Simulation summary

formula	case	functional	remark	energy relative to the polar Pca21 film [meV per formula unit]
Pca2₁ HfO2	+3% biaxial strain relative to the polar phase's (011) plane, lowest-energy orientation for this phase	LDA	not checked against measurements	0.0
tetragonal (P42/nmc) ZrO2:Ca with Ca at a cation-site fraction of 3.12% and compensating V_O at an O-site fraction of 1.56%	Zr31CaO63 SQS supercell, one configuration, matched to the polar phase's (111) plane at +3% biaxial strain, own lowest-energy orientation	PBEsol	the same calculation in r2SCAN+rVV10 missed its lab check; the tetragonal cell is distorted, and is tetragonal only on average	-4.2
antipolar orthorhombic Pbca ZrO2 with a strontium cation fraction of 3.12% and a compensating oxygen-vacancy concentration of 1.56% of O sites	Zr31SrO63 SQS supercell, one configuration, matched to the polar phase's (111) plane at +2% biaxial strain, own lowest-energy orientation	r2SCAN	not checked against measurements	1.0
antipolar orthorhombic Pbca Hf0.5Zr0.5O2 with an yttrium cation fraction of 6.25% and a compensating oxygen-vacancy concentration of 1.56% of O sites	Hf15Zr15Y2O63 SQS supercell, one configuration, matched to the polar phase's (001) plane at +1% biaxial strain, own lowest-energy orientation	PBEsol	not checked against measurements	-13.5
non-polar Pbcn phase of HfO2 with 6.25% of the cations replaced by Ti	Hf30Ti2O64 SQS supercell, one configuration, matched to the polar phase's (111) plane at +3% biaxial strain, own lowest-energy orientation	LDA	not checked against measurements	56.4
antipolar orthorhombic Pbca ZrO2 with a magnesium cation fraction of 3.12% and a compensating oxygen-vacancy concentration of 1.56% of O sites	Zr31MgO63 SQS supercell, one configuration, matched to the polar phase's (001) plane at +1% biaxial strain, own lowest-energy orientation	PBEsol	not checked against measurements	-12.0
antipolar Pbca-Hf0.5Zr0.5O2 with 6.25% of the host cations replaced by titanium	Hf15Zr15Ti2O64 SQS supercell, one configuration, matched to the polar phase's (111) plane at -2% biaxial strain, own lowest-energy orientation	r2SCAN+rVV10	not checked against measurements	-23.4
La-doped polar orthorhombic Hf0.5Zr0.5O2 (Pca2₁) with La on 6.25% of cation sites and charge-compensating vacancies on 1.56% of O sites	Hf15Zr15La2O63 SQS supercell, one configuration, matched to the polar phase's (111) plane at +3% biaxial strain, own lowest-energy orientation	PBEsol	not checked against measurements	0.0
Al-doped polar orthorhombic HfO2 (Pca2₁) with Al on 6.25% of cation sites and charge-compensating vacancies on 1.56% of O sites	Hf30Al2O63 SQS supercell, one configuration, matched to the polar phase's (111) plane at -1% biaxial strain, own lowest-energy orientation	r2SCAN+rVV10	not checked against measurements	0.0
tetragonal (P42/nmc) ZrO2 with Si on 6.25% of the cation sites	clamped to the polar phase's (111) plane at 0% biaxial strain, in its own lowest orientation, one quasi-random Zr30Si2O64 cell	LDA	the same calculation in r2SCAN+rVV10 missed its lab check	-44.3
tetragonal (P42/nmc) ZrO2:Sc with Sc at a cation-site fraction of 6.25% and compensating V_O at an O-site fraction of 1.56%	Zr30Sc2O63 SQS supercell, one configuration, matched to the polar phase's (111) plane at -3% biaxial strain, own lowest-energy orientation	HSE06 on r2SCAN+rVV10 geometries	the same calculation in r2SCAN+rVV10 missed its lab check; the tetragonal cell is distorted, and is tetragonal only on average	-48.1
polar orthorhombic (Pca21) ZrO2	clamped to the polar phase's (111) plane at +3% biaxial strain, in its own lowest orientation	PBEsol	not checked against measurements	0.0
antipolar orthorhombic Pbca Hf0.5Zr0.5O2 with a scandium cation fraction of 6.25% and a compensating oxygen-vacancy concentration of 1.56% of O sites	Hf15Zr15Sc2O63 SQS supercell, one configuration, matched to the polar phase's (001) plane at 0% biaxial strain, own lowest-energy orientation	PBEsol	not checked against measurements	-9.8
HfO2:Si (6.25 cat%) in the monoclinic P21/c phase	Hf30Si2O64 SQS supercell, one configuration, matched to the polar phase's (111) plane at -1% biaxial strain, own lowest-energy orientation	r2SCAN+rVV10	not checked against measurements; the monoclinic phase is strongly distorted	-10.2
antipolar orthorhombic (Pbca) HfO2 with Ca on 3.12% of the cation sites and compensating vacancies on 1.56% of the O sites	clamped to the polar phase's (001) plane at -1% biaxial strain, in its own lowest orientation, one quasi-random Hf31CaO63 cell	PBEsol	not checked against measurements	-19.7
polar orthorhombic (Pca21) HfO2 with Ce on 6.25% of the cation sites	clamped to the polar phase's (111) plane at +1% biaxial strain, in its own lowest orientation, one quasi-random Hf30Ce2O64 cell	r2SCAN+rVV10	not checked against measurements	0.0